[PBEsol] NbVNi2 (space group Imma): electronic DOS in a window of about ±0.4 eV centered on the Fermi energy = 0.866 states/eV per atom, G_VRH = 53.58 GPa, Young's modulus E in the Hill approximation = 148.3 GPa, frequency of the highest optical mode at Γ in the computed cell = 279.1 cm-1, energy of mixing ΔE_mix (reference states: NbNi and VNi, both in space group P4/nmm) = 35.37 meV per atom, Voigt-Reuss-Hill Poisson ratio ν_VRH = 0.384
[rVV10] BiSbTe3 (space group C2/m): formation energy from the elements = -0.16 eV/atom
[HSE06] VSi (space group P213) (remark: without LO-TO splitting): top zone-centre optical mode = 481 cm-1
[HSE06] Na3KRb2F6 (space group C2) (remark: doubtful: the cell and its end members may not have kept one structure): energy of mixing ΔE_mix (reference states: RbNa2F3 and RbK2F3, both in space group Immm) = 15.91 meV per atom
[optPBE-vdW] CdAs2 (space group I4122): lowest Γ-point phonon frequency excluding acoustic modes (imaginary reported as negative) = 39.75 cm-1
[SevenNet-l3i5 (machine-learned potential)] In5NP3As (space group Imm2), -1% uniaxial strain along [100]: strain energy per atom = 0.636 meV per atom, applied uniaxial stress (σ > 0 for tension) = -0.828 GPa
[PBEsol] Ag2CaSe2 (space group I4/mmm): formation energy from the elements = -0.73 eV/atom
[HSE06] Si2CSn (space group Fmm2), biaxially strained by +3% in the (010) plane: cell volume per atom = 19.3 Å3/atom